DFT results

| Formula | Symmetry | Theory | Result |
|---|---|---|---|
| MgZr6Fe2 | Immm | DFT (r2SCAN) | formation enthalpy 0.1 eV per atom |
| Sn6P2Se3S | C2/m | r²SCAN+rVV10 | real part of the dielectric function at 633 nm 19; absorptive part ε2 of the complex permittivity for 633 nm light 41 |
| NaAg5F6 | C2/m | DFT (r2SCAN) | E_above_hull 14 meV/atom; atomisation energy per atom 3.17 eV per atom; density ρ 6.63 g/cc |
| Ti2TaC3 | Pnma | DFT (r2SCAN) | absorptive part of the interband relative permittivity at 0.5 eV 13; absorptive part of the interband relative permittivity at 0.75 eV 8.1; absorptive part of the interband relative permittivity at 1 eV 7.4; absorptive part of the interband relative permittivity at 1.25 eV 7.2; absorptive part of the interband relative permittivity at 1.5 eV 7.3; absorptive part of the interband relative permittivity at 2 eV 8.6 |
| Sr4Zn2GaSi5 | P-6m2 | DFT (r2SCAN) | number of electrons in occupied 3d states per Zn atom 10; DOS-weighted average of E − EF over occupied Zn 3d states -7.50 eV; number of electrons in occupied 4s states per Ga atom 1.1; DOS-weighted average of E − EF over occupied Ga 4s states -7.69 eV; number of electrons in occupied 4p states per Ga atom 2.7; DOS-weighted average of E − EF over occupied Ga 4p states -3.25 eV |
| Li2Ba2CeSe5 | C2/m | r²SCAN+rVV10 | nearest-neighbour Li–Se distance 2.44 Å; nearest-neighbour Ce–Se distance 2.80 Å; nearest-neighbour Ba–Se distance 3.21 Å |
| CaYZn10 | Pmmm | DFT (r2SCAN) | absorptive part of the interband relative permittivity at 0.5 eV 85; absorptive part of the interband relative permittivity at 0.75 eV 34; absorptive part of the interband relative permittivity at 1 eV 18; absorptive part of the interband relative permittivity at 1.25 eV 14; absorptive part of the interband relative permittivity at 1.5 eV 17; absorptive part of the interband relative permittivity at 2 eV 25 |
| Cs2HgP2S6 | R-3m | r²SCAN+rVV10 | Fermi-level DOS including spin-orbit effects 0.10 per eV per atom |
| Cr7Se8 | C2/m | r²SCAN + SOC | magnetic anisotropy energy density 0.16 MJ/m³; magnetic anisotropy energy (MAE) 0.041 meV per magnetic atom; μ₀H_K 0.38 T; magnetic hardness parameter κ 0.43; theoretical (BH)_max 196 kJ/m³; magnetization due to electron spin 1.03 T |
| MnCo2NiN | P4/mmm | DFT (r2SCAN) | absorption cross section per unit volume of a small sphere in water from 400 to 700 nm 15 μm²/μm³; absorption cross section per unit volume of a small sphere in water from 700 to 1350 nm 5.5 μm²/μm³ |
| CsAc(SeO4)2 | P-3 | DFT (r2SCAN) | electron DOS effective mass 0.59 mₑ; conduction band effective density of states Nc at 300 K 1.1e+19 cm⁻³; energy separation to the next conduction band 1.25 eV; hole eff. mass 4.5 mₑ; mdh* 7.9 mₑ; hole effective density of states (Nv) at 300 K 5.6e+20 cm⁻³ |
| WMoNi2 | Pm | DFT (r2SCAN) | electronic DOS at the Fermi energy 0.87 per eV per atom |
| Fr2NaEuCl6 | Fm-3m | r²SCAN+rVV10 | formation enthalpy -2.4 eV per atom |
| Ni(N2H5)2(SO4)2 | P-1 | r²SCAN+U+rVV10 | second-order elastic constant C44 9.6 GPa; second-order elastic constant C55 18.7 GPa; second-order elastic constant C66 35.3 GPa; second-order elastic constant C14 1.9 GPa; second-order elastic constant C15 5.4 GPa; second-order elastic constant C16 -4.2 GPa |
| Ca3SnBr8 | R-3m | r²SCAN+rVV10 | electron DOS effective mass 1.2 mₑ; conduction band effective density of states Nc at 300 K 3.2e+19 cm⁻³; energy separation to the next conduction band 0.50 eV; hole eff. mass 1.6 mₑ; mdh* 6.4 mₑ; hole effective density of states (Nv) at 300 K 4.1e+20 cm⁻³ |
| CrRh6Ga5 | Cmmm | DFT (r2SCAN) | number of electrons in occupied 4p states per Ga atom 2.1; DOS-weighted average of E − EF over occupied Ga 4p states -4.57 eV |
| Cs2Bi2ZnSe5 | Pnma | r²SCAN+rVV10 | number of electrons in occupied 5p states per Cs atom 6.0; mean energy of the filled cesium 5p states measured from the valence band edge -8.14 eV; number of electrons in occupied 6s states per Bi atom 2.0; mean energy of the filled bismuth 6s states measured from the valence band edge -9.88 eV; number of electrons in occupied 6p states per Bi atom 2.3; number of electrons in occupied 3d states per Zn atom 10 |
| Mg2PdZn | Cmcm | DFT (r2SCAN) | bulk modulus 76 GPa |
| Tl6TeO6 | R-3 | DFT (r2SCAN) | average Bader volume of Tl 27.3 Å3; average Bader volume of Te 8.8 Å3; average Bader volume of O 13.4 Å3 |
| Sr2PdGa7 | P-4m2 | DFT (r2SCAN) | number of electrons in occupied 4d states per Pd atom 9.3; DOS-weighted average of E − EF over occupied Pd 4d states -3.06 eV; number of electrons in occupied 4s states per Ga atom 1.1; DOS-weighted average of E − EF over occupied Ga 4s states -6.58 eV; number of electrons in occupied 4p states per Ga atom 2.3; DOS-weighted average of E − EF over occupied Ga 4p states -3.19 eV |
| PbPuCl6 | R-3 | r²SCAN+rVV10 | magnitude of ms(Pu) with SOC 3.67 μ_B; net μ_spin (SOC) 3.84 μB per formula unit |
| BiFeO3 | C2/m | r²SCAN+U | calculated direct band gap 2.49 eV; calculated band gap with SOC 2.34 eV |
| V2Co21B6 | Fm-3m | r²SCAN + SOC | vanadium orbital moment m_orb for S ∥ a -0.012 μ_B |
| CsCuBe2F8 | R-3 | DFT (r2SCAN) | formation enthalpy -2.8 eV per atom |
| Cs2BaV3F12 | C2/m | hybrid DFT (HSE06) | calculated band gap 0.0 eV |
| ScMg3Cu8 | P3m1 | DFT (r2SCAN) | reflectivity for light of wavelength 450 nm 64 %; reflectivity for light of wavelength 550 nm 70 %; reflectivity for light of wavelength 633 nm 69 %; reflectivity for light of wavelength 650 nm 70 % |
| ThAg2P2 | P-3m1 | r²SCAN + SOC | SOC-corrected r2SCAN band gap 1.20 eV |
| FeBrCl | Cmc21 | r²SCAN+U+rVV10 | conduction-band effective mass along a 0.80 mₑ; b-axis electron effective mass 6.6 mₑ |
| C6H4AgN3O3 | P21/c | r²SCAN+rVV10 shifted to the HSE06 gap | refractive index at 589 nm in a direction 10° from the a axis 1.71; refractive index at 589 nm for light polarized nearly perpendicular to the ab plane 1.86; refractive index at 589 nm for light polarized along b 1.96 |
| NaAlSi | P4/nmm | DFT (r2SCAN) | ρλ along the worst axis 985 ×10⁻¹⁶ Ω m² |
| CsNa2P | Pmmn | r²SCAN+rVV10 | formation enthalpy -0.4 eV per atom |
| La5ZnSe4 | I4/mmm | r²SCAN+rVV10 | ρλ along the worst axis 53.4 ×10⁻¹⁶ Ω m² |